thermally activated ALD of ruthenium on Ru(10-11) using Ru(η6-C6H5Et)(η4-1,3-C6H8)/HCOOH cycles, doses: 10 Pa for 2 s then 100 Pa for 10 s, with 5 s purges, PhEt: ethylbenzene, chd: 1,3-cyclohexadiene | a mean-field microkinetic model on rev-vdW-DF2 (worse than guessing on published processes) (remark: this model missed its lab check; the model has no sink for the precursor's carbon, so any that stays limits growth; no sign that the precursor is stable; rests on which adsorbates are assumed to crowd each other; the precursor may go on decomposing, so the real window may end far lower; the film may be impure; by-products leave only because the model's crowding weakens their binding) | highest temperature of the ALD window (scanned from 50 to 400 °C) 400 °C
SiH<sub>3</sub> adsorbed on the Mo(321) surface with 1.8 preadsorbed acetylacetonate ligands per nm², 1.67 nm² cell, acac: acetylacetonate | r²SCAN+rVV10//rev-vdW-DF2 (remark: the same calculation in rev-vdW-DF2 missed its lab check on clean surfaces; the layer has a lower arrangement that the search missed) | formation energy (against SiH4(g) and H2(g)) -2.89 eV
HfSSe (S-Hf-Se from the bottom) on HfS<sub>2</sub> bilayer midway between AbC AcB and AbC BaC stacking, stacking sequence read from the bottom up, capital letters denote anions, lattice-matched by strain | HSE06-D3(BJ) on r²SCAN+rVV10 geometries (remark: not checked against measurements; sensitive to the layer spacing, which this method didn't relax) | energy relative to AbC AcB stacking 17.86 meV per unit cell
Li-for-Ru substitution in amorphous Ru<sub>50</sub>Ti<sub>50</sub>, site average | DFT-r2SCAN (remark: this method missed its lab check; a learned potential made the glass; only 2 sites gave a value; sites were chosen for an easy hop of the host's atom) | activation energy of the vacancy hop relative to Ru's own (barrier difference less binding) -0.05 eV
pseudomorphic Al0.25Ga0.75N on GaN(0001), N atom (bonded to 1 Al at 1.91 Å and 3 Ga at 1.94 to 1.96 Å; 3.2 Å from the defect's centre; 4.1 Å into the Al0.25Ga0.75N from the interface at the N face (000-1) of GaN) at an N vacancy (charge +1; 4.1 Å into the Al0.25Ga0.75N from the interface at the N face (000-1) of GaN) in a stack | DFT-HSE06 (remark: one small model of the interface; the alloy is an ordered stand-in) | intrinsic-atomic-orbital (IAO) charge of N (ground state) -0.90 e
the aqueous cleavage of the Ge-Si bond of Ge(SiH3)2(OH)-SiH3 (a cluster model of SiGe) by HF with H3O⁺, 3 further explicit waters, etchant at 1 mol/L, its parts already together, direct path with no adduct | ωB97M-V/SMD//B3LYP-D4 (remark: this method missed its lab check) | Gibbs energy of the reactant complex relative to the separated reactants (25 °C) 9.9 kJ/mol | Gibbs energy of the transition state relative to the separated reactants (Ge-F forms, Ge-Si breaks and 2 H transfers, 25 °C) 162.9 kJ/mol | Gibbs energy of the product complex relative to the separated reactants (25 °C) -15.8 kJ/mol
the sublimation 1/4 Cu4(C6H14PSe2)4(s) → CuC6H14PSe2(g) (C6H14PSe2 has SMILES CC(C)P(=[Se])([Se-])C(C)C), molecular crystal, space group P21/c, 4 formula units per primitive cell | rev-vdW-DF2 (remark: this method missed its lab check on differences between like compounds; this functional's sublimation energies depend on the pseudopotentials) | static sublimation energy (no vibrations) 207.5 kJ/mol | sublimation enthalpy at 298 K (estimated as the static energy minus 2RT) 202.5 kJ/mol
AlN(10-10), with one OH on each top Al and one H on each top N, F atom (in F6W; bonded to W, and to Al of the surface; one of 2 alike) of reacted WF6 (turned into F6OW (with O from the slab, on Al)), coverage 1.08 per nm² | r²SCAN ΔSCF on r²SCAN+rVV10 geometries (remark: its lab check passed, but had no case like this; the surface is metastable, as it has a lower form; other products may be lower) | core-level F 1s binding energy (from the vacuum level of the adsorbate-free surface, calibrated to one measured line) 690.54 eV
B/P co-doped amorphous silica (3 B and 2 P per 14 Si, Si<sub>28</sub>B<sub>6</sub>P<sub>4</sub>O<sub>75</sub> supercell), reaction Si-O + CH3OH → Si-OCH3 + H-O of one molecule with one Si-O bond, one typical bond, r = 1.62 Å, θ(Si–O–Si) = 143°, nearest neighbors of attacked Si: 4 O, of leaving O: 2 Si | r²SCAN on r²SCAN+rVV10 geometries (remark: barely checked against measurements; the glass is a bond-switching model; probably about 0.2 eV too low, to judge by coupled cluster on molecules) | transition-state energy (relative to the free gas and the empty glass) 1.95 eV | activation barrier (from the molecule's lowest state beside the bond) 1.53 eV
In-Zn-O in the amorphous phase (In:Zn at. ratio 1:5), O atom (bonded to 4 Zn; 2.74 Å from the defect) at two interstitial H from a split H2 (charge 0; as one H on metal and a hydroxyl; the metals nearest to either H are Zn at 1.7 Å, Zn at 1.7 Å, Zn at 2.3 Å, Zn at 2.4 Å and Zn at 2.6 Å) | LAK on r²SCAN geometries (remark: such values missed their lab check; a learned potential made the glass) | quadrupole coupling C_Q of ¹⁷O 2.14 MHz
TaN (tantalum nitride) in P-62m, hexagonal, silicon impurity atoms dissolved, element-rich limits at μ<sub>i</sub> = μ<sub>i</sub>(pure element) or where a vacancy formation energy reaches zero, other compounds neglected | DFT-r2SCAN (remark: this method missed its lab check; may not be converged with the cell's size; this route is in doubt) | equilibrium activation energy of diffusion by Ta vacancies, from its most stable site (Ta-rich) 7.00 eV | equilibrium activation energy of diffusion by Ta vacancies, from its most stable site (N-rich) 4.30 eV
Cu (copper) in Fm-3m, cubic, ordered alloy with magnesium at a site fraction x = 1/16 on the copper sublattice, Cu<sub>15</sub>Mg, no net charge, symmetry Im-3m, stretched along [110], other stresses zero | DFT-r2SCAN | transverse strain (perpendicular to the load and to [001], at 1% tensile strain) 0.2 % | transverse strain (perpendicular to the load and to [001], at 2.5% tensile strain) 0.5 % | transverse strain (perpendicular to the load and to [001], at 5% tensile strain) 1.0 % | transverse strain (perpendicular to the load and to [001], at 6.2% tensile strain) 1.5 % | transverse strain (perpendicular to the load and to [001], at 7% tensile strain) 1.8 % | transverse strain (perpendicular to the load and to [001], at 7.5% tensile strain) 1.9 %
Ga-Zn-O in the amorphous phase (Ga:Zn at. ratio 5:1), O atom (bonded to 3 Ga at 1.91 to 2.07 Å), sample 6, generated by quenching, no defect introduced | HSE06 on r²SCAN geometries (remark: such values missed their lab check; a learned potential made the glass) | quadrupole coupling C_Q of ¹⁷O 4.88 MHz
amorphous In-Ga-Zn-O (In:Ga:Zn = 1:3:6), O atom (bonded to 1 Ga and 2 Zn; 2.77 Å from the defect) at interstitial H (charge +1; as a hydroxyl; nearest metals Zn at 2.3 Å, Zn at 2.4 Å, Ga at 2.5 Å, Zn at 2.6 Å and Ga at 2.7 Å) | DFT-r2SCAN (remark: such values missed their lab check; a learned potential made the glass) | quadrupole coupling C_Q of ¹⁷O 3.93 MHz | field-gradient asymmetry η 0.67
β-silicon carbide, interstitial Co, q = -1, without phonon-carrier scattering | PBEsol (partly with r²SCAN force constants) + T-matrix and Boltzmann transport (remark: the same calculation in r2SCAN missed its lab check on dopants that give free carriers; the defect's scattering is probably a little low; may not be converged in the phonon mesh) | threshold defect concentration (lowering the lattice thermal conductivity at 300 K by 10%) 2.9e+18 cm⁻³ | threshold defect concentration (lowering the lattice thermal conductivity at 300 K by 50%) 6.5e+19 cm⁻³
Ge (germanium), substitutional Cd atom, net charge -2 e | r²SCAN + T-matrix (remark: not checked against measurements) | lowest resonant phonon-scattering frequency (sharp or broad, from the scattering phase shifts) 1.7 THz
GaP (gallium phosphide), Ga-site Er | DFT-HSE06 | only stable charge 0.00 e
TiSi2 in Cmcm, Br migration by the interstitial mechanism, at rest Br takes a site of Si and pushes that atom out, in the slowest direction, along [010] | RPBE + harmonic transition-state theory on rescaled r²SCAN geometries and vibrations (remark: not checked against measurements; the lowest interstitial has a host atom off its site, which may take a high barrier to reach; the small cell strains the saddle, raising its energy; the barrier for three-dimensional diffusion is at rougher settings; one hop wasn't confirmed by a DFT saddle, so a barrier may be higher; a lower path may have been missed; most of the impurity would be trapped at vacancies, so a measured diffusivity would be lower; reaching this path from the most stable site may cost more) | log10 of the diffusivity in m²/s (100 °C) -32.0 | log10 of the diffusivity in m²/s (400 °C) -20.8 | log10 of the diffusivity in m²/s (800 °C) -15.7 | activation energy of diffusion (Arrhenius slope at 400 °C) 1.86 eV | log10 of the diffusion prefactor D0 in m²/s (400 °C) -6.9
hydrogen-terminated silicon (100)-(2×1) with one hydrogen atom at each end of every dimer, band of the skeletal bend at C bonded to three C and Hf (mixed with the motion of the slab's own bonds; the lower in wavenumber of 2 such; 2 modes per cell) at the reacting site after the step Si-H* + Hf(MeCp)2Me(OMe) → Si-Hf(MeCp)2(OMe)* + CH4, A<sub>cell</sub> = 1.2 nm² | r²SCAN+rVV10 (remark: not checked against measurements; the product may have lower forms; less sure, as it couples to atoms that were held) | infrared intensity (per cell, field normal to the surface) 0.3 km/mol
reaction [Co(H<sub>2</sub>O)<sub>6</sub>]²⁺ + C<sub>6</sub>H<sub>8</sub>N<sub>3</sub>O<sub>2</sub>⁻ ⇌ [Co(C<sub>6</sub>H<sub>8</sub>N<sub>3</sub>O<sub>2</sub>)(H<sub>2</sub>O)<sub>3</sub>]⁺ + 3 H<sub>2</sub>O in aqueous solution, ligand, in any protonation state: L-histidinate | ωB97M-V/SMD//B3LYP-D4 with no outer waters (remark: this method missed its lab check; the method's mean absolute error on like measurements is 9.3 log units) | log10 of the binding constant at 25 °C 19.4 | standard Gibbs energy of reaction at 25 °C -110.7 kJ/mol
Zn segregated to the coincidence interface between Mo(110) and TiN(001), one solute per 0.84 nm² of interface, lattice-matched at 12:10 surface cells with a 26.2° twist, mismatch strain of -1.9% and -4.1% taken up by TiN | RPBE (remark: the same calculation in r2SCAN missed its lab check; an idealized interface, with no sites tried inside the TiN; the fracture surfaces are metastable) | Rice-Wang change in the work of separation per solute atom (negative if embrittling) (solute on the TiN fracture surface) 0.74 eV
m-hafnium oxide, O-site F complexed with Hf-site In, O site with 3 Hf ligands, mean bond length 2.08 Å, net spin moment 1 μB when the charge is -1 and 0 μB when it is -2 | DD-r²SCAN (remark: one charge is never the lowest (negative U); it has rearranged away from the named sites) | mass-weighted displacement ΔQ between the charge states (-1/-2) 12.82 amu^½ Å | largest displacement of an atom between the charge states (-1/-2) 1.72 Å
Rh (rhodium) in Fm-3m, cubic, Mg randomly substituted for Rh, concentration of 5.8 per 100 host sites, no thermal vibrations, isotropic average | PBEsol + Kubo-Greenwood | residual resistivity 19.2 μΩ cm | residual resistivity per defect concentration 3.3 μΩ cm per % of sites
amorphous Si<sub>2</sub>N<sub>2</sub>O surface bearing 1.7 NH<sub>2</sub> groups, 3.4 OH groups and 3.4 NH groups per square nanometer, etch step (*O)2Si(OH)2 + H2O(g) → (*O)Si(OH)3 + *OH (H2O breaking the Si-O back bond; once the site has reacted with 1 H2O), initial coordination shell of the reacting Si: 4 O at 1.60, 1.63, 1.63 and 1.63 Å, scissile bond 1.60 Å, supercell area 1.18 nm² | transition-state theory on RPBE//r²SCAN+rVV10 (remark: r2SCAN+rVV10 missed its lab check on barriers; its edge-sharing tetrahedra may be unusually reactive; one patch of a glass that a learned potential made; one site of one small amorphous model; the surface is metastable, as it has a lower form) | log10 of the rate of crossing the barrier in s⁻¹ (from the gas at 1 Torr, per free site, 250 °C) -9.2 | log10 of the rate of crossing the barrier in s⁻¹ (from the gas at 1 Torr, per free site, 600 °C) -4.9 | log10 of the rate constant of crossing the barrier in s⁻¹ (from the adsorbed state, 25 °C) -12.3 | log10 of the rate constant of crossing the barrier in s⁻¹ (from the adsorbed state, 250 °C) -1.8 | log10 of the rate constant of crossing the barrier in s⁻¹ (from the adsorbed state, 600 °C) 3.8
α-Al2O3 in R-3c, Hf on Al's site next to interstitial O, charge -1, C1 symmetry, local vibrational mode: the 3rd highest of 3 | DFT-r2SCAN (remark: its lab check passed, but had no case like this; less sure, as it changed much in a smaller cell; may lie within the host's longitudinal optical band) | isotope shift of the harmonic wavenumber (¹⁸O in place of ¹⁶O at the defect's O) -8.8 cm-1
amorphous In-Ga-Zn-O (In:Ga:Zn = 1:1:2), O atom (bonded to 1 In and 2 Ga; to 1 In, 1 Ga and 1 Zn without the defect; 2.48 Å from the defect) at interstitial H (charge -1; as H on metal; nearest metals Zn at 1.6 Å, In at 1.9 Å, Ga at 2.5 Å, Ga at 3.0 Å and Ga at 3.4 Å) | LAK on r²SCAN geometries (remark: such values missed their lab check; a learned potential made the glass; usually not the lowest form at this charge; includes a lasting rearrangement of the glass) | quadrupole coupling C_Q of ¹⁷O 4.90 MHz
Sn-doped polar orthorhombic Hf<sub>0.5</sub>Zr<sub>0.5</sub>O<sub>2</sub> (Pca2₁) with Sn on 6.25% of cation sites, (111) film with ε<sub>xx</sub> = ε<sub>yy</sub> = +2% in the film plane, one Hf<sub>15</sub>Zr<sub>15</sub>Sn<sub>2</sub>O<sub>64</sub> SQS supercell, homogeneous reversal, former spacer layers carrying the polarization afterwards and former polar layers acting as spacers | r²SCAN+rVV10 (remark: not checked against measurements; another path to the same state is lower) | switching barrier 50.4 meV per formula unit
In-Zn-O in the amorphous phase (In:Zn at. ratio 1:3), Zn atom (bonded to 4 O; 3.70 Å from the defect) at interstitial H (charge +1; as a hydroxyl; nearest metals Zn at 2.3 Å, In at 2.5 Å, In at 2.5 Å, In at 2.7 Å and In at 2.8 Å) | LAK on r²SCAN geometries (remark: such values missed their lab check; a learned potential made the glass) | quadrupole coupling C_Q of ⁶⁷Zn 36.6 MHz
an antiparallel bilayer of CdCl2 on HfSe2 in AbC BaC stacking, sites lettered from the bottom, anions in capitals, strained to a common lattice | r²SCAN+rVV10 (remark: not checked against measurements) | energy relative to AbC AcB stacking 7.86 meV per unit cell | interlayer spacing between the facing atomic planes 3.155 Å | electrostatic potential step (vacuum above minus below) 38.0 mV | interlayer shear mode of rigid layers 12.7 cm-1 | interlayer breathing mode of rigid layers 28.8 cm-1 | electron transfer from the lower layer to the upper -0.85 ×10¹² cm⁻²
AbC AbC-stacked SnSSe/PtSe<sub>2</sub> heterobilayer with SnSSe on top, ordered S-Sn-Se from the bottom, stacking sequence read from the bottom up, capital letters denote anions, lattice-matched by strain | DFT (LDA) (remark: not checked against measurements; rough, as the gap is nearly or fully closed) | interlayer spacing between the facing atomic planes 2.431 Å | electrostatic potential step (vacuum above minus below) 259.5 mV | interlayer shear mode of rigid layers 29.1 cm-1 | interlayer breathing mode of rigid layers 30.4 cm-1
low-cristobalite SiO<sub>2</sub>(101) carrying 4.9 single (Q³) SiOH groups per 100 Å², reaction O-Zr(C5H5)(NMe2)(OH)* + H2O → O-Zr(C5H5)(OH)2* + HNMe2 (co-reactant's ligand exchange; following O-H* + ZrCp(NMe2)3 → O-Zr(C5H5)(NMe2)2* + HNMe2 and then O-Zr(C5H5)(NMe2)2* + H2O → O-Zr(C5H5)(NMe2)(OH)* + HNMe2; the grafted Zr is bonded to one O of the surface), lateral cell size 1.63 nm² | r²SCAN+rVV10 (remark: not checked against measurements) | adsorption energy before reaction (negative if bound) -0.78 eV | reaction energy (from the separated reactants to the separated products) -0.53 eV | reaction energy (from the separated reactants to the adsorbed products, before desorption) -1.39 eV | desorption energy of the gaseous product 0.86 eV
interstitial Rh in amorphous AlN, charge state q = +2, electron chemical potential at midgap, average over the cells' most stable sites | DD-PBE0 on r²SCAN geometries (remark: not checked against measurements; a learned potential made the glass; charge or spin leaves the guest in some cells) | solution energy (against a free Rh atom) -1.86 eV